Computed values

Si, N in an interstitial position paired with O in an interstitial position, charge 0, spin 1/2, about Cs symmetry, nucleus: Si with 1 N at 1.75 Å and 3 Si at 2.32 to 2.42 Å, 2.72 Å from the atom with the most spin by r²SCAN on HSE06 geometries (remark: this charge is never the stable one; the isotropic part lacks core polarization) → A_iso(²⁹Si) -34.8 MHz, ²⁹Si anisotropic hyperfine parameter b (with A∥ = a + 2b) -1.93 MHz